Task: estimate the B3LYP-D4/C-PCM with 12 explicit outer waters result for aqueous [WO2F4]³⁻ (octahedral, doublet).
Answer: mean bond length ⟨W–F⟩ 2.064 Å, mean distance from tungsten to its oxo oxygen atoms 1.812 Å, H-bond count with outer waters (solute as donor) 0.00 and number of H-bonds accepted by the solute from the outer waters 12

Q: What does r2SCAN give for SiC (carborundum) [F-43m] (in compression along [110], other stresses relaxed) (remark: past the first instability in r2SCAN)?
A: The σ_true (compression positive) at compressive strain ε = 14% is 100.4 GPa, the σ_true (compression positive) at compressive strain ε = 16% is 118.0 GPa, the σ_true (compression positive) at compressive strain ε = 18% is 135.2 GPa, the σ_true (compression positive) at compressive strain ε = 20% is 142.2 GPa, the σ_true (compression positive) at compressive strain ε = 20.8% is 142.0 GPa and the σ_true (compression positive) at compressive strain ε = 22% is 141.6 GPa.

Q: What does HSE06 give for an iridium-on-aluminum substitution in wurtzite aluminium nitride [P63mc] (charge -2, spin 1, about C3v symmetry, nucleus: N with 3 Al at 1.84 Å and 1 Ir at 2.03 Å, 2.03 Å from the atom with the most spin)?
A: The isotropic part of the nitrogen-14 hyperfine tensor is 1.18 MHz, the ¹⁴N anisotropic hyperfine constant b (A∥ = a + 2b) is -2.04 MHz, the CQ(¹⁴N) is 1.41 MHz, the asymmetry parameter of the electric-field-gradient (EFG) tensor is 0.00, the N↑ − N↓ in the atom's Voronoi cell is 0.133 electrons and the spin-up minus spin-down s occupation in the atom's PAW sphere is 0.002 electrons.

Task: estimate the transition-state theory on HSE06-D3(BJ)//r²SCAN+rVV10 result for the reaction O-SiF3* + H2O → O-SiF2(OH)* + HF (co-reactant's ligand exchange; following O-H* + SiF4 → O-SiF3* + HF; the grafted Si is bonded to one O of the surface) on SiO2(101) (α-cristobalite, 4.9 single silanols/nm²) (1.63 nm² cell) (remark: r2SCAN+rVV10 missed its lab check on barriers; a higher saddle may lie on the way).
Answer: log10(kf/s⁻¹) at 300 °C starting from the adsorbed pre-reaction complex 4.6 and log10(kf/s⁻¹) at 400 °C starting from the adsorbed pre-reaction complex 5.5

Task: estimate the PBEsol on r²SCAN geometries result for P substituting for Ta in amorphous TaC (mean over sites) (remark: not checked against measurements; a learned potential made the glass; some hops differ from the host atom's; sites were chosen for an easy hop of the host's atom).
Answer: vacancy binding energy, Eb, with a neighbouring Ta vacancy (positive if attractive) 0.66 eV and vacancy-mechanism activation energy referenced to Ta self-diffusion, ΔEm − Eb with Eb positive for attraction -1.50 eV

Task: estimate the HSE06 result for a pair made of a lanthanum-on-hafnium substitution and an yttrium-on-hafnium substitution in ordered Hf0.5Zr0.5O2 [Pc] (polar orthorhombic phase, Hf and Zr in alternate (001) planes, charge -1, spin 1/2, about C1 symmetry, nucleus: La with 8 O at 2.29 to 2.98 Å, part of the defect, 2.29 Å from the atom with the most spin) (remark: this charge is never the stable one).
Answer: N↑ − N↓ in the atom's Voronoi cell 0.034 electrons, spin-up minus spin-down s occupation in the atom's PAW sphere 0.004 electrons, PAW-sphere p spin population of the atom 0.020 electrons, integrated d spin density inside the atomic PAW sphere 0.007 electrons and Nf↑ − Nf↓ in the atom's PAW sphere 0.005 electrons

Q: What does r²SCAN+rVV10//rev-vdW-DF2 give for MoH2Cp2 adsorbed on Si-terminated tetragonal MoSi2(112) precovered with 4.8 CH3 per nm² (1.65 nm² cell) (remark: the same calculation in rev-vdW-DF2 missed its lab check on clean surfaces)?
A: The energy of adsorption (negative = exothermic) is -0.50 eV.

Q: What does harmonic transition-state theory on rev-vdW-DF2 give for SiF3CH3(ads) → SiF2CH3(ads) + F(ads) on clean Si-terminated ZrSi2(021), axes c < a < b (remark: this method missed its lab check on barriers; DFT didn't follow the whole path)?
A: The log₁₀ of the forward rate constant kf (s⁻¹) at 200 °C is 7.2, the log₁₀ of the forward rate constant kf (s⁻¹) at 300 °C is 8.0, the log₁₀ of the forward rate constant kf (s⁻¹) at 400 °C is 8.5, the log10 kb (s⁻¹ per site, unit coverages) at 300 °C is 2.8 and the base-10 logarithm of the reactive sticking coefficient at 300 °C is -5.3.

Q: What does r²SCAN+rVV10 give for an I atom (in I3Sn; bonded to Sn, and to Zn of the surface; one of 2 alike) of the adsorbed product of the step O-H* + SnI4 → O-SnI3* + HI on hydroxylated wz-ZnO(0001) (5.6 μ-OH nm⁻²) (coverage 0.92 per nm²) (remark: the slab has an unscreened polarization field; the product may have lower forms)?
A: The d(I–Sn) is 3.05 Å, the I–Zn bond length to the surface is 2.72 Å and the z − z(top heavy atom of the adsorbate-free surface) is 1.3 Å.

Q: What does r²SCAN+rVV10 give for NH2 adsorbed on the bare a-Al2O3 surface (a = amorphous) (coverage 0.90 per nm², intact) (remark: not checked against measurements; one small patch, and a learned potential made the glass)?
A: The adsorption energy, defined as E(adsorbate/surface) − E(surface) − E(free adsorbate) is -1.72 eV.

Task: estimate the binary-encounter-Bethe (BEB) theory on G0W0 levels//ωB97X-D3(BJ) result for gaseous CoF(CO)3 (name: tricarbonylfluorocobalt) (remark: not checked against measurements; a ground state's spin is unsure).
Answer: maximum total ionisation cross section by electron impact 13.7 Å² and electron energy E_max at peak ionization cross section 106 eV

Q: What does DD-PBE0 on HSE06 geometries give for a magnesium-on-boron substitution in zincblende boron nitride (charge 0, spin 1/2, about C3v symmetry, nucleus: Mg with 4 N at 1.82 to 1.87 Å, part of the defect, 1.87 Å from the atom with the most spin)?
A: The e²qQ/h for ²⁵Mg is 17.0 MHz and the N↑ − N↓ in the atom's Voronoi cell is 0.025 electrons.

Task: estimate the r²SCAN on r²SCAN+rVV10 geometries result for a surface O atom (bonded to 2 Hf, and to Cl of the adsorbate; level with the adsorbate-free surface's top heavy atom) beside reacted ClF3 (split into ClF2 (on Hf and O) and F (on Hf)) on hydroxyl-covered monoclinic HfO2(001) with a bridging OH density of 7.6 × 10¹⁴ cm⁻² (coverage 0.95 per nm²) (remark: other products may be lower; less sure, as electrons probably drifted into a level that the hole pulls down).
Answer: q_Bader(O) with the core hole (hole charge included) -0.56 e

Q: What does harmonic transition-state theory on RPBE//rev-vdW-DF2 give for the decomposition of WOCl4* to WCl4* + O* over silicon-terminated tetragonal WSi2(112) with preadsorbed hydrogen (7.2 atoms/nm²) (1.24 nm² cell) (remark: the layer rearranges into a higher form than its reference, and a lower one may exist; any barrier to entering the layer is left out; DFT didn't follow the whole path; may be too fast, as any rise to the separated fragments isn't counted)?
A: The decadic logarithm of the reactive sticking coefficient at 300 °C in the absence of blocking by the layer is -16.9.

Task: estimate the PBE0-D3(BJ) on r²SCAN+rVV10 geometries result for one H2 molecule in non-crystalline Y2Si2O7 (at one cell's bottleneck, in a ring of 3 Y, 1 Si and 4 O atoms, centred 1.6 Å from the nearest atom of the undisturbed glass, closest contact H to O 1.75 Å) (remark: not checked against measurements; a learned potential made the glass; a lower path may be missing).
Answer: activation energy of permeability (peak of the lowest-barrier path across the glass, gas-phase reference) 1.36 eV and activation energy for diffusion, from the most stable site to the top of the easiest path through the glass 1.58 eV

Task: estimate the rev-vdW-DF2 result for the reaction Ru(hfac)2(CO)2(g) + 3/2 CH3OH(g) → Ru(s) + 4 CF3CHO(g) + C2H4(g) + 7/2 CO(g) (hfac: hexafluoroacetylacetonate) (remark: this method missed its lab check, putting depositions too far uphill).
Answer: reaction energy (electronic) 6.33 eV, reaction free energy ΔG(T = 200 °C, pi = 1 bar for each gas) 0.65 eV, reaction free energy ΔG(T = 300 °C, pi = 1 bar for each gas) -0.41 eV and reaction free energy ΔG(T = 400 °C, pi = 1 bar for each gas) -1.46 eV